Calculated properties

Q: What does r2SCAN+SOC give for a (100)-oriented surface of GaSr₂SbP in P2₁/m, No. 11 (20.9 Å thick film) (remark: doubtful: it includes the strain energy of another functional's geometry)?
A: The specific surface energy is 0.3 J/m².

Task: estimate the PBEsol result for a (001)-oriented surface of AuPtCa₄ in C2/c, No. 15 (10.9 Å thick film).
Answer: specific surface energy 0.8 J/m²

Task: estimate the PBEsol result for the (110) surface of ZrPtPdIn in F-43m (4.6 Å film).
Answer: specific surface energy 1.4 J/m²

Q: What does PBEsol give for a (112̄0)-oriented surface of CuMgP in P6₃mc, No. 186 (3.9 Å thick film)?
A: The specific surface energy is 1.2 J/m².

Q: What does SOGGA give for a (001)-oriented surface of NiRu₄ in Immm, No. 71 (13.1 Å thick film) (remark: doubtful: it includes the strain energy of another functional's geometry)?
A: The specific surface energy is 3.3 J/m².

Task: estimate the EAM (force field) result for a (110)-oriented surface of CuPt₅W₄ in P4/mmm, No. 123 (7.7 Å thick film).
Answer: specific surface energy 2.3 J/m²

Task: estimate the HSEsol result for the (10-10) surface of CuPd6AuSn4 in P-3m1 (11.7 Å film) (remark: doubtful: it includes the strain energy of another functional's geometry).
Answer: specific surface energy 1.4 J/m²

Q: What does PBEsol give for the (001) surface of AuSn4Sb in C2/c (11.8 Å film)?
A: The specific surface energy is 0.4 J/m².

Task: estimate the PET-OMat-S (machine-learned potential) result for a (010)-oriented surface of CoHfAs in Pnma, No. 62 (9.4 Å thick film).
Answer: specific surface energy 1.7 J/m²

Q: What does PET-MAD-S 1.6 (machine-learned potential) give for a (001)-oriented surface of RuY₃Ba in Pmma, No. 51 (6.6 Å thick film)?
A: The specific surface energy is 0.5 J/m².

Task: estimate the SevenNet-0 (machine-learned potential) result for a (110)-oriented surface of Ni₂ZrMg in Fm3̄m, No. 225 (6.6 Å thick film).
Answer: specific surface energy 1.3 J/m²

Q: What does HSE06 give for a (110)-oriented surface of VWO₄ in I4₁md, No. 109 (4.7 Å thick film) (remark: doubtful: it includes the strain energy of another functional's geometry)?
A: The specific surface energy is 0.6 J/m².

Q: What does r2SCAN give for a (0001)-oriented surface of Ti₆ZrGe₄ in R3̄m, No. 166 (7.0 Å thick film)?
A: The specific surface energy is 1.9 J/m².

Q: What does r2SCAN+D3(BJ) give for a (010)-oriented surface of Si₄C₃Ge in Pmn2₁, No. 31 (11.5 Å thick film)?
A: The specific surface energy is 1.5 J/m².

Q: What does HISS give for a (112̄0)-oriented surface of Cu₂YCaGe₂ in P3̄m1, No. 164 (6.3 Å thick film) (remark: doubtful: it includes the strain energy of another functional's geometry)?
A: The specific surface energy is 1.4 J/m².

Q: What does BEEF-vdW give for the (100) surface of Ge2Te2S in Cmc21 (7.7 Å film) (remark: doubtful: it includes the strain energy of another functional's geometry)?
A: The specific surface energy is 0.1 J/m².